DFT results

formula	symmetry	theory	specific surface energy [J/m^2]
orthorhombic strontium hexafluorozirconate(110)	Cmme	r²SCAN	0.5
cubic Sr3CaO4(310)	Pm-3m	r²SCAN	0.9